First-principles data

With r2SCAN, we obtain for the (11-20) surface plane of BaIr (R-3m, No. 166) (thickness t = 8.7 Å) (remark: doubtful) an electron work function of 2.28 eV.
With LDA, we obtain for the (100) surface of TaW5 (C2/m) (19.0 Å film) an electron work function of 3.98 eV.
With r2SCAN+D3(BJ), we obtain for the (110) surface plane of Mg4La2PtAg (Amm2, No. 38) (thickness t = 5.8 Å) an electron work function of 3.43 eV.
With rVV10, we obtain for a 2D form of TaMoS3Se (Pmc21, No. 26) (1 layer thick) (remark: doubtful) an electron work function of 6.04 eV.
With r2SCAN, we obtain for a (001) slab of NbNi3 (thickness ~14 Å, Sn replacing the outermost Nb atoms) an electron work function of 4.65 eV.
With r2SCAN, we obtain for a (001) slab of Sc3Ga2N5 (~8 Å thick ({110} of the parent cubic lattice), outermost N replaced by P) (remark: doubtful) an electron work function of 4.49 eV.
With WC, we obtain for the (110) surface of Hf2Pt2GaBi (I-42d) (4.5 Å film) an electron work function of 4.12 eV.
Calculations on the (11-20) surface plane of CaPtAl2 (R3m, No. 160) (thickness t = 10.8 Å) with LDA+SOC yield an electron work function of 4.03 eV.
With LDA, we obtain for a 2D form of AgSbGa2S5 (P3m1, No. 156) (2-layer) (remark: doubtful) an electron work function of 4.35 eV.
With PBEsol, we obtain for the (10-10) surface of CrGe (P6/mmm) (10.0 Å film) an electron work function of 4.50 eV.
Calculations on the (100) surface plane of Hf2B3 (Cmcm, No. 63) (thickness t = 3.4 Å) with HSE06 yield an electron work function of 4.12 eV.
Calculations on a (111) slab of Ti3Ga (thickness ≈ 9 Å) with LDA yield an electron work function of 4.53 eV.
With vdW-DF3-opt2, we obtain for the (100) surface plane of Nb5In2 (C2/m, No. 12) (thickness t = 9.9 Å) an electron work function of 3.98 eV.
With MS0, we obtain for the (100) surface plane of In3Ga2Sn2 (C2/m, No. 12) (thickness t = 15.3 Å) (remark: doubtful) an electron work function of 4.00 eV.
With HSE06, we obtain for the (100) surface of Co3AlSi5 (C2/c) (11.4 Å film) an electron work function of 4.96 eV.
With PBEsol, we obtain for Bi substituting for Se (next to 2 Ge and 1 Sn) in a sheet of SnGeSe2 (1 in 16) (remark: doubtful) an electron work function of 4.15 eV.